Calculated properties

Sn$_{2}$PbSe$_{3}$ (11-20) surface in #164, 6.4 Å thick film by GGA-PBEsol -> calculated band gap 0.00 eV
ordered Ga$_{0.5}$Al$_{0.5}$N, (110) thin film, slab thickness ca. 10 Å, Miller indices {100} in the underlying cubic lattice, Y substitution at the outermost Al positions by GGA-PBEsol -> calculated smallest direct gap 0.465 eV
MgCdZn2S4 in Amm2, Bi substituting for Mg, 1 in 4 by HSE -> calculated widest gap near the Fermi level 1.437 eV, calculated gap between filled and empty levels 0.862 eV, net spin moment of the cell 0.999 μB, largest spin moment on one atom 0.331 μB
15R-ZnS in #160 by r²SCAN -> lattice constant a 3.809 Å, lattice constant c 46.73 Å; vs experimental value: a = 3.82, c = 46.8 Å (15R, hexagonal axes)
W2MoSi6 in C222, (001) surface, 6.6 Å film by GGA-PBEsol -> surface energy 2.34 J/m2
TiHfCSi in #26, P-on-C substitution, 1-in-8 replacement by PET-OMat-S (machine-learned potential) -> substitution energy -1.39 eV
t-ZrO$_{2}$ (100) surface, 3.6 Å thick film by GGA-PBEsol -> ionization energy 6.15 eV
ordered GeSe$_{0.5}$Te$_{0.5}$ in #11, atomically thin sheet, N = 2 layers by HSE06@PBE -> ionization energy 4.47 eV